DFT results

## TiTaSi4 (P2_1/m)
RPBE results
calculated band gap: 0.00 eV

## TlAlBr4 (C2/m), sheet, 2 layers
DFT-LDA results
calculated smallest direct gap: 2.919 eV

## Ti2InN3 (P-3m1), point defect V_N[0] (next to 6 Ti), 24-atom cell
GGA-PBEsol results
remark: doubtful
density of states within about 0.4 eV of the Fermi level: 0.354 states/eV per atom

## Ni4Pt2GeSi5 (Pm)
GGA-PBE results
density of states within about 0.4 eV of the Fermi level: 0.288 states/eV per atom
energy of mixing from Ni6GeSi5 and Pt6GeSi5 in the Pm structure: 21.66 meV/atom

## TaSiC2 (R3m), point defect B_Si, 1 in 7
GGA-PBE results
remark: doubtful
substitution energy: 1.73 eV

## CoPd (Pmmn), (100) surface, 5.3 Å film
GGA-PBEsol results
work function: 4.66 eV

## LiGa3 (Pm-3m), Hf substituting for Li, 1 in 8
GGA-PBEsol results
substitution energy: -0.70 eV

## Nb3VC2N2 (P3m1), point defect Cl_C (next to 3 Nb and 3 V), 12.5% Cl
GGA-PBEsol results
density of states within about 0.4 eV of the Fermi level: 0.416 states/eV per atom

## rutile-type SiO2, (001)-oriented surface, 6.7 Å film
GGA-PBE results
mean distance to the nearest neighbour: 1.718 Å
distance between the film's outermost nuclei: 5.653 Å
shortest distance between two atoms: 1.669 Å

## BaSrTi2O6 (P4mm)
SevenNet-0 (machine-learned potential) results
volume: 12.9 Å³ per atom

## Au3Ag3Sn2 (P-6m2), point defect V_Au[0], 24-atom cell
GGA-PBEsol results
density of states within about 0.4 eV of the Fermi level: 0.296 states/eV per atom

## CdZn3S4 (P3m1), point defect V_Cd[0], 32-atom cell, from the pure elements
GGA-PBEsol results
formation energy: 3.35 eV

## Au3AgIn (P3m1), (11-20)-oriented surface, 6.9 Å film
DFT-LDA results
remark: doubtful: it includes the strain energy of another functional's geometry
surface energy: 1.14 J/m²

## In4P3N (P-43m)
GGA-PBE results
density: 4.997 g/cm³
mean distance to the nearest neighbour: 2.380 Å
lattice constant a: 5.730 Å
mean distance from P to its 4 nearest neighbours: 2.558 Å
mean distance from N to its 4 nearest neighbours: 2.273 Å

## SbNbCl4I4 (Imm2)
DFT-LDA results
calculated gap between filled and empty levels: 0.140 eV

## B2 RuAl (Pm-3m), point defect H_i[0], 32-atom cell, Ru-rich
r²SCAN results
formation energy: 0.37 eV